First-principles data

As dangling-bond centre with one As, one Ga and one In neighbour near the interface of Al₂O₃ and As-terminated In₀.₅Ga₀.₅As(001), 1.3 Å into the In0.5Ga0.5As from interface 1, the upper As-terminated (001) face of In0.5Ga0.5As against Al2O3, total charge 0, reaction: As-H + H2O → As-OH + H2 by r2SCAN+rVV10 (remark: one path at one site in one model; an end point may not be fully relaxed; more than one step, with one saddle converged; the path dips below its end; not checked against measurements) => reverse activation energy 1.17 eV
antipolar orthorhombic (Pbca) Hf0.5Zr0.5O2 with Mg on 3.12% of the cation sites and compensating vacancies on 1.56% of the O sites, clamped to the polar phase's (111) plane at -1% biaxial strain, in its own lowest orientation, one quasi-random Zr16Hf15MgO63 cell by r2SCAN+rVV10 => average effective coordination number of Mg 5.9, average bond length of Mg 2.120 Å, average effective coordination number of Hf 6.7, average bond length of Hf 2.123 Å, average effective coordination number of Zr 6.8, average bond length of Zr 2.144 Å
O on Se's site in free-standing monolayer WSSe (Janus 2H) by HSE06 => lowest-energy charge state for a mid-gap Fermi level 0.00 e, exclusively stable charge state 0.00 e
Co(0001) (clean surface), ordered monolayer of the sulfonic acid C8H18O3S (R-SO3H → RSO3* + ½ H2, R = octyl), grafting density 3.17 molecules/nm², 1 per simulation cell by rev-vdW-DF2 (remark: not checked against measurements) => reaction energy per molecule relative to the uncoated surface and gas-phase molecules (negative = favorable) -1.83 eV, reaction energy per unit area relative to the uncoated surface and gas-phase molecules (negative = favorable) -5.8 eV/nm², bare-substrate work function 5.23 eV
tBuOH adsorbed on Ir(111), with a quarter layer of O in fcc hollows (2×2), undissociated, 0.98 molecules/nm² by r2SCAN+rVV10 => energy cost of deforming the surface to its adsorbed geometry 0.09 eV, energy cost of distorting the adsorbate from its free geometry to its adsorbed geometry 0.08 eV, adsorbate-surface interaction energy E_int at the adsorbed geometry -1.37 eV, nonlocal correlation contribution to the adsorption energy (dispersion) -0.49 eV
Ti adatom on bare TiN(100) by r2SCAN+rVV10 (remark: the program warned about an electronic state) => d_min(adatom–N) at the saddle point of the lowest-energy hopping path 1.91 Å, height above the topmost atom of the clean surface at the saddle point of the lowest-barrier hop 1.74 Å, q_Bader(TS), lowest-barrier hop 0.57 e, absolute Hirshfeld spin moment of the adatom at the saddle point of the easiest hop 0.77 Bohr magnetons
RuCl₂(CO)₂⁻ + CO channel of dissociative attachment to RuCl₂(CO)₃ in the gas phase by PBE0-D3(BJ)//ωB97X-D3(BJ) (remark: not checked against measurements) => thermochemical reaction threshold ΔE(0 K) -1.78 eV
lutetium and tantalum co-doped Hf₀.₅Zr₀.₅O₂, monoclinic P21/c polymorph, 12.5% and 12.5% of cation sites respectively, zero stress, one Hf₁₂Zr₁₂Lu₄Ta₄O₆₄ special quasirandom structure (SQS) by r2SCAN+rVV10 => direction-averaged clamped-strain static permittivity 19.1, minimum principal static dielectric constant (clamped, constant strain) 15.4, median principal value of the static relative permittivity tensor, constant strain 20.0, largest eigenvalue of the static dielectric tensor at fixed strain 21.8
the aqueous cleavage of the Si-N bond of Si(OH)3-NHSi(CH3)3 (a cluster model of SiCN) by OH⁻, 3 further explicit waters, etchant at 1 mol/L, associative path by ωB97M-V/C-PCM//B3LYP-D4 (remark: this method missed its lab check; ωB97M-V's Si-N barriers are far below those from measured etch rates) => overall free-energy barrier ΔG‡ (25 °C, largest climb from the reactants or any earlier minimum) 55.7 kJ mol⁻¹, common logarithm of the transition-state theory (TST) rate per bond per second in 1 molar etchant at 25 °C 3.0
amorphous HfO₂ with 6.7 F/nm², reaction Hf* + 4 F* + TMEDA(g) → Hf vacancy + HfF4(TMEDA)(g) (TMEDA = tetramethylethylenediamine) at a top Hf atom (originally bonded to 5 F and 1 O), simulation cell with a 1.19 nm² cross-section parallel to the surface by HSE06-D3(BJ)//r2SCAN+rVV10 (remark: not checked against measurements; one patch of a glass that a learned potential made; the surface is metastable, as it has a lower form) => overall ΔE per removed atom 2.06 eV
uncovered (111) face of CoSi₂ with a terminal silicon–cobalt–silicon trilayer, C atom (in C8H21N2Si; bonded to N and 3 C; C-N 1.48 Å, C-C 1.52 to 1.53 Å) of reacted SiH2(NHtBu)2 (split into C8H21N2Si (on Co and Si) and H (on Co and Si)), 0.91 nm⁻² coverage by r2SCAN+rVV10 (remark: other products may be lower) => height relative to the topmost heavy atom of the surface before adsorption 4.0 Å
a-Si₃N₄ with 4.3 NH₂/nm² and 4.3 NH/nm², reaction N-H* + HfCp2Me2 → N-Hf(C5H5)2Me* + CH4 (HfCp2Me2 = bis(cyclopentadienyl)dimethylhafnium) at a full inhibitor layer of acetic acid (bound by AcOH + NH2* → C2H3O2* + NH3; 4.3 per nm²), surface cell area 1.16 nm², p = 10 Pa by transition-state theory on rev-vdW-DF2//r2SCAN+rVV10 (remark: not checked against measurements; from a constrained structure, not a true saddle; its edge-sharing tetrahedra may be unusually reactive; one patch of a glass that a learned potential made; the slab has a lower form; with estimated vibrations) => Arrhenius Ea of the reaction from the adsorbed state at 250 °C 1.91 eV, log10 k_fwd (k_fwd in s⁻¹, adsorbed reactant) at 250 °C -7.5, log10 of the rate constant of the reverse reaction in s⁻¹ at 250 °C 8.8, log10 of the reaction probability per surface collision at 250 °C -19.1